Simulation summary

[DFT (r2SCAN)] Au at the coincidence interface of Cu(111) with β-Si3N4(0001), one solute atom per 0.50 nm², matched at 9:1 surface cells, rotated by 0°, Si3N4 strained by -0.3% and -0.3% (remark: this method missed its lab check; an idealized interface, with no sites tried inside the Si3N4; the fracture surfaces are metastable; may not be fully relaxed; the conductor would break within itself first; includes a transfer of charge that parted faces wouldn't have): segregation-induced change in W_sep per unit area (solute staying on the Si3N4 fracture surface) = 0.29 J/m^2